DFT results

formula & symmetry & system & observed & functional & remark & result \\
\hline
InLiO (110) surface & P4/mmm, #123 & 10.4 Å film & - & DFT-LDA & - & DOS within ~0.2 eV of E$_F$ 0.151 states/eV per atom \\
aluminum tantalate & P2/c, #13 & neutral O vacancy (next to 1 Al and 2 Ta), 24-atom cell, from the pure elements & - & MACE-MPA-0 (machine-learned potential) & - & defect formation energy 5.69 eV \\
Cu3In2AlO6 & C2/m & - & - & GGA-PBE & - & calculated largest gap near E$_F$ 0.542 eV; calculated E$_{gap}$ (HOMO-LUMO) 0.542 eV \\
Zn$_6$S$_5$Se & P3m1, #156 & Br substituting for S (site 4 of 5), 1 in 15 & - & RPBE & doubtful: it includes the strain energy of another functional's geometry & substitution energy E$_{sub}$ 1.71 eV \\
FeMoSi$_2$ (001) surface & P2$_1$, #4 & 4.7 Å film & - & r2SCAN meta-GGA & - & DOS within ~0.2 eV of E$_F$ 0.769 states/eV per atom; spin polarization near the Fermi level -23.86 %; maximum spin magnetic moment on a single atom 2.270 μB \\
Y2BiO2 & I4/mmm & neutral C interstitial, under -0.75% of biaxial strain in the (001) plane (on the ordered crystal's own axes), 25-atom cell, from the pure elements & - & MACE-MPA-0 (machine-learned potential) & - & defect formation energy 2.86 eV \\
YCI & - & N substituting for C in a sheet, 12.5% N & - & GGA-PBEsol & doubtful & work function φ 4.47 eV \\
ordered Hf$_{0.5}$Ti$_{0.5}$SSe & P2/m, #10 & - & - & PBE+D3(BJ) & - & B$_0$ 39 GPa \\
molybdenum phosphide (11$\bar{2}$0) surface & P6$_3$/mmc, #194 & 8.0 Å film & - & GGA-PBEsol & - & DOS within ~0.2 eV of E$_F$ 0.783 states/eV per atom \\
cotunnite-type calcium hydride (010) surface & - & 7.1 Å film & - & r2SCAN meta-GGA & - & specific surface energy 0.71 J m⁻² \\
cadmium stannate & - & slab cut parallel to the (010) plane, about 10 Å thick, with Ge for the outermost Cd & - & GGA-PBEsol & - & nearest-neighbor distance averaged over all atoms 2.071 angstrom; thickness excluding van der Waals radii 8.733 angstrom; separation between a replacement atom and the closest atom in the rest of the thin film 1.996 angstrom \\
HfTi$_2$VO$_8$ & Cmmm, #65 & neutral O vacancy (next to 2 Ti and 1 V), 24-atom cell & - & DFT-LDA & - & average outward displacement of the defect's nearest neighbors 0.348 angstrom; maximum atomic displacement in the host lattice 0.399 angstrom \\
zinc-blende InSb & F-43m & (110) surface, 4.7 Å film & electron affinity = 4.59 eV (single crystal, (110) face, photoelectric threshold minus gap) & HSE06 hybrid DFT & - & E$_{vac}$ − E$_{CBM}$ 3.53 eV \\
Ti$_4$InC$_2$Sb & P$\bar{6}$m2, #187 & - & - & PET-MAD-S 1.6 (machine-learned potential) & - & elastic stiffness coefficient c$_{44}$ 83.79 GPa; Poisson's ratio ν$_H$ in the Hill approximation 0.226; longitudinal acoustic velocity (polycrystalline average) 6.185 km/s; transverse wave speed c$_T$ in a polycrystalline solid 3.679 km/s; Debye characteristic temperature from elastic data 492.2 K \\
K$_2$MnTe$_2$ & Ibam, #72 & Sb substituting for Te, 25% Sb & - & LDA+U & - & net spin magnetization integrated over the cell 9 μB; maximum spin magnetic moment on a single atom 4.294 μB \\
K2Li2HfTiN4 & I-42m & - & - & GGA-PBE & - & ρ 3.760 g/cm^3; nearest-neighbor distance averaged over all atoms 2.175 angstrom; unit-cell edge length a 5.183 angstrom; lattice constant c 12.31 angstrom; Ti–neighbour distance averaged over the 4 closest atoms 1.973 angstrom; Hf–neighbour distance averaged over the 4 closest atoms 2.092 angstrom \\
SnGe5 & P3m1 & - & - & GGA-PBE & - & volume per atom 26.0 Å³ per atom \\
Ge$_2$TiSiN$_4$O$_2$ & P1, #1 & - & - & GGA-PBEsol & - & B$_0$ 90 GPa \\
ordered CGe$_{0.5}$Si$_{2.5}$ (010) surface & Cm, #8 & 10.6 Å film & - & PET-OMat-S (machine-learned potential) & - & specific surface energy 1.04 J m⁻² \\
ReFe$_3$ (0001) surface & P6$_3$/mmc, #194 & 10.0 Å film & - & r2SCAN meta-GGA & doubtful & work function φ 5.20 eV \\
MgCdZn$_4$O$_6$ & Cm, #8 & neutral Cd-on-Zn antisite (site 2 of 4), 36-atom cell, from the pure elements & - & r2SCAN meta-GGA & doubtful: it includes the strain energy of another functional's geometry & defect formation energy 0.77 eV \\
LaSi2TaO8 & I-4m2 & (100) surface, 10.4 Å film & - & GGA-PBE & - & specific surface energy 0.39 J m⁻² \\
ordered In$_{0.2}$Al$_{0.8}$N & R$\bar{3}$m, #166 & neutral N interstitial, 40-atom cell, from the pure elements & - & GGA-PBEsol & - & defect formation energy 4.43 eV \\
ordered HfZr$_{0.5}$Ti$_{1.5}$CN$_2$ & Amm2, #38 & - & - & PET-OMat-S (machine-learned potential) & - & B$_0$ 245 GPa \\